Simulation summary

At the r2SCAN+U level, monoclinic BiFeO3 (Pc) shows an E_f of -1.53 eV atom⁻¹.

According to r2SCAN meta-GGA, TiMn2Rh (Cmcm) has an E_f of -0.38 eV atom⁻¹.

At the r2SCAN meta-GGA level, AlGe4 (Cmcm) (no spin) shows an E_f of 0.01 eV atom⁻¹.

At the r2SCAN meta-GGA level, hexagonal Ga4Si (P63/mmc) shows an E_f of 0.15 eV atom⁻¹.

At the r2SCAN meta-GGA level, cubic Ba2AlIO6 (Fm-3m) shows an E_f of -2.16 eV atom⁻¹.

At the r2SCAN meta-GGA level, trigonal Co2Pd3Zn4 (P-3m1) shows an E_f of -0.31 eV atom⁻¹.

At the r2SCAN+rVV10 level, triclinic Sc3AsO6 (P-1) shows an E_f of -3.13 eV atom⁻¹.

At the r2SCAN+rVV10 level, orthorhombic V3PdSb3 (Ama2) shows an E_f of -0.25 eV atom⁻¹.

According to r2SCAN+U, cubic Y3Ni3Fe2O12 (Ia-3d) has an E_f of -2.24 eV atom⁻¹.

At the r2SCAN+rVV10 level, monoclinic TeSeO (P21) shows an E_f of -0.54 eV atom⁻¹.

At the r2SCAN+U level, trigonal MnF2 (P-31m) shows an E_f of -2.92 eV atom⁻¹. In experiments on MnF2 (P42/mnm), the formation enthalpy is -190 kcal/mol (298 K).

At the r2SCAN+U level, Ca2MgFeSi4O12 (C2) shows an E_f of -3.10 eV atom⁻¹.

According to r2SCAN+rVV10, triclinic Li(CF4)3(PF6) (P-1) has an E_f of -2.33 eV atom⁻¹.

According to r2SCAN meta-GGA, cubic MnIr6AlB (F-43m) has an E_f of -0.35 eV atom⁻¹.

At the r2SCAN+rVV10 level, triclinic ZnB4Sb3 (P1) shows an E_f of 0.12 eV atom⁻¹.

According to r2SCAN meta-GGA, ZnGa2SiN4 (I-42m) has an E_f of -0.80 eV atom⁻¹.

At the r2SCAN meta-GGA level, trigonal ScCoAsTe (P3m1) shows an E_f of -0.76 eV atom⁻¹.

According to r2SCAN+U+rVV10, rhombohedral Mg2HfSnO6 (R3) has an E_f of -2.93 eV atom⁻¹.

According to r2SCAN+rVV10, LaAuS (I41/acd) has an E_f of -1.71 eV atom⁻¹.

At the r2SCAN meta-GGA level, tetragonal TaRh6Sb (P4/mmm) shows an E_f of -0.46 eV atom⁻¹.

According to r2SCAN+rVV10, KCoAs (P4/nmm) has an E_f of -0.31 eV atom⁻¹.

At the r2SCAN+U level, orthorhombic Ti2GeO5 (Imma) shows an E_f of -2.75 eV atom⁻¹.

At the r2SCAN+rVV10 level, triclinic In2RuMoSe6 (P1) (no spin) shows an E_f of -0.59 eV atom⁻¹.

At the r2SCAN meta-GGA level, orthorhombic Mg3FeInN4 (Pna21) shows an E_f of -0.56 eV atom⁻¹.